Calculated properties

Within DFT (r2SCAN), Si-site B adjacent to N-site C (B$_{\mathrm{Si}}$–C$_{\mathrm{N}}$) in β-trisilicon tetranitride (charge 0, on the N site with 3 Si at 1.73 Å, atom: Si with 3 N at 1.72 to 1.74 Å and 1 C at 1.89 Å, 1.9 Å from the defect) is found to have a net Bader charge on Si in the ground state of 3.00 e and a shift in the QTAIM atomic charge of Si from its value in the defect-free crystal of -0.08 e.